ωB97M-V//ωB97X-D3(BJ) predicts that the gas-phase dissociation CF3CH=CHF⁻ → CF3 + CHF=CH⁻ (parent molecule: (E)-1,3,3,3-tetrafluoropropene) (remark: not checked against measurements; the ion is at best metastable) has a dissociation energy (T = 0 K) of 2.90 eV.